crystal & symmetry & theory & remark & enthalpy of formation [eV/atom] \\
\hline
trigonal Ba$_{3}$P$_{2}$O$_{2}$Se$_{6}$ & P$\bar{3}$m1, trigonal & PBEsol & - & -1.5 \\
cubic MgZrPdAg & F$\bar{4}$3m, cubic & PBEsol & - & -0.4 \\
TiTa2Al4 & I4/mmm & rev-vdW-DF2 & - & -0.2 \\
trigonal RbZnGaBr$_{6}$ & P312, trigonal & PBEsol & - & -1.1 \\
tetragonal Rh$_{2}$PtAl$_{3}$ & P4/mmm, tetragonal & rMS-RPBEl & doubtful: it includes the strain energy of another functional's geometry & -1.1 \\
trigonal LiTiTe$_{2}$ & P$\bar{3}$m1, trigonal & LDA & - & -0.9 \\
monoclinic Ca$_{2}$N$_{2}$F & C2/c, monoclinic & PBEsol & - & -1.7 \\
Cu3AgBr4 & P-43m & r2SCAN+D3(BJ) & doubtful: it includes the strain energy of another functional's geometry & -0.4 \\
Cu3Sn4 & C2/m & r2SCAN & - & 0.1 \\
monoclinic Lu$_{4}$PAsBi$_{2}$ & P2/m, monoclinic & HSE06 & - & -1.3 \\
cubic MgScIrPt & F$\bar{4}$3m, cubic & PBEsol & - & -0.9 \\
tetragonal ordered In$_{0.5}$Ga$_{0.5}$ & P4/mmm, tetragonal & PBEsol & - & 0.0 \\